BaSrMg5Hg5 [Pmmm]
functional: AM05
DOS near EF (about ±0.4 eV): 0.485 states/eV per atom